{"formula": "free-standing (-101) slab of monoclinic (P21/c) ZrO2 with 8 cation layers", "case": "with 3 HF taken up on each face per 35 Å² cell", "xc": "PBEsol on r²SCAN+rVV10 geometries", "remark": "not checked against measurements; sensitive to the arrangement of H", "magnitude of the vacuum-level offset between the two faces [eV]": 0.00}